Simulation summary

- orthorhombic Pt$_4$In [No. 74]: rev-vdW-DF2 (remark: doubtful: it includes the strain energy of another functional's geometry) E$_f$ -0.20 eV atom⁻¹
- tetragonal NbRhPtPd [No. 119]: optB86b-vdW density of electronic states g(E) within roughly 0.4 eV on either side of the Fermi level 0.713 states/eV per atom